Formula, Case, Method, Remark, ΔEB(Ga 2p3/2) relative to the substrate line [eV]
bare GaAs(110), "surface Ga atom (bonded to 2 As, and to O of the adsorbate; 0.6 Å below the adsorbate-free surface's top heavy atom) beside adsorbed atomic O, coverage 0.74 per nm²", PBEsol ΔSCF on r2SCAN+rVV10 geometries, "its lab check passed, but had no case like this; a bond of the surface opens", 0.28
bare β-Ga₂O₃ (010) surface, "surface Ga atom (bonded to 3 O, and to C of the adsorbate; 0.1 Å above the adsorbate-free surface's top heavy atom; one of 2 alike) beside reacted AlEt3 (split into C4H10Al (on Ga and O) and C2H5 (on Ga)), areal coverage of 0.73 per square nanometer", HSE06 ΔSCF on r2SCAN+rVV10 geometries, "its lab check passed, but had no case like this; the surface is metastable, as it has a lower form; other products may be lower", -0.37